Mn2ZnO6(10-11) surface (space group No. 162) (t_film = 11.9 Å) was studied in PET-OMat-S (machine-learned potential), where its surface energy per unit area equals 0.67 J/m².

Sn_S (q = 0) in Pb3SnSSe3 (space group No. 38) (pure-element reservoirs, 32-atom supercell) was studied in LAK (remark: doubtful: it includes the strain energy of another functional's geometry), where its E_f equals 3.28 eV.